r2SCAN predicts that BaTiO3 (P4mm) (tetragonal perovskite structure, in tension along [100], other stresses relaxed) (remark: in r2SCAN the structure is unstable, or nearly so, even before it's strained) has a d(Ti–O) of the most stretched bond at tensile strain ε = 12.5% of 2.236 Å, a d(Ti–O) of the most stretched bond at tensile strain ε = 15% of 2.285 Å, a d(Ti–O) of the most stretched bond at tensile strain ε = 17.5% of 2.335 Å, a d(Ti–O) of the most stretched bond at tensile strain ε = 20% of 2.384 Å, a d(Ti–O) of the most stretched bond at tensile strain ε = 22.5% of 2.434 Å and a d(Ti–O) of the most stretched bond at tensile strain ε = 25% of 2.483 Å.